With PBEsol on HSE06 geometries, we obtain for a substitutional tantalum dopant (Ta_Si) in silicon (Si) (charge 0, spin 1/2, about D2d symmetry, nucleus: Si with 4 Si at 2.35 to 2.36 Å, 7.71 Å from the atom with the most spin, mean of 8 alike) (remark: the isotropic part lacks core polarization) an isotropic ²⁹Si hyperfine coupling a of -2.87 MHz and an axial ²⁹Si hyperfine coupling b (A∥ = a + 2b) of 0.10 MHz.
Calculations on a carbon-on-silicon antisite next to the hydrogen interstitial (C_Si–H_i) in 4H-silicon carbide (4H polytype, charge 0, spin 1/2, on the hexagonal site of Si, about Cs symmetry, nucleus: Si with 4 C at 1.88 to 2.00 Å, 3.19 Å from the atom with the most spin) with r2SCAN on HSE06 geometries (remark: the isotropic part lacks core polarization) yield an isotropic ²⁹Si hyperfine coupling a of -88.5 MHz and an axial ²⁹Si hyperfine coupling b (A∥ = a + 2b) of -6.35 MHz.
Calculations on a boron-for-silicon substitution next to a magnesium-for-silicon substitution (B_Si–Mg_Si) in α-quartz silica in P3221, trigonal (charge -2, spin 1/2, about C1 symmetry, nucleus: Si with 4 O at 1.59 to 1.64 Å, 3.73 Å from the atom with the most spin) with HSE06 (remark: the isotropic part lacks core polarization) yield an isotropic ²⁹Si hyperfine coupling a of 0.45 MHz and an axial ²⁹Si hyperfine coupling b (A∥ = a + 2b) of -0.29 MHz.